First-principles data

At the r2SCAN+rVV10 level, the sodium bismuth arsenide Na2BiAs (No. 14) shows a G of 11 GPa and an E of 28.5 GPa.

At the r2SCAN level, MgVO3 (Pnma) shows a G of 56 GPa and an E of 144 GPa.

At the r2SCAN level, the hafnium niobium rhodium boride HfNbRh4B4 (No. 1) shows a G of 121 GPa and an E of 314 GPa.

According to r2SCAN, the yttrium palladium silicide YPd2Si2 (No. 129) has a G of 45 GPa and an E of 123 GPa.

According to r2SCAN, OsSbAs (P212121) has a G of 112 GPa and an E of 270 GPa.

At the r2SCAN level, the niobium gallium silicide NbGaSi (No. 153) shows a G of 95.9 GPa and an E of 239 GPa.

At the r2SCAN+rVV10 level, KBe2F5 (C2) shows a G of 18 GPa and an E of 43 GPa.

According to r2SCAN, intermetallic Tb2Ni2Al (No. 71) has a G of 37 GPa and an E of 99 GPa.